r2SCAN+rVV10 run on CoAs2 (P21/c) finished: electron DOS mass = 1.67 m_e, DOS effective mass md* for holes = 1.01 m_e, minimum interband spacing to the next-higher band over near-edge electron states = 0.00 eV, minimum directional electron effective mass = 0.53 m_e, m*e along the heaviest axis = 2.00 m_e, magnitude of the exchange splitting of the conduction band edge = 0.00 eV
DFT-r2SCAN run on trigonal magnesium cadmium oxide MgCdO2 (No. 156) finished: electron DOS mass = 0.26 m_e, DOS effective mass md* for holes = 5.43 m_e, minimum directional electron effective mass = 0.26 m_e, m*e along the heaviest axis = 0.27 m_e, magnitude of the exchange splitting of the conduction band edge = 0.00 eV, smallest separation ΔE_min to the next band for near-edge hole states = 0.00 eV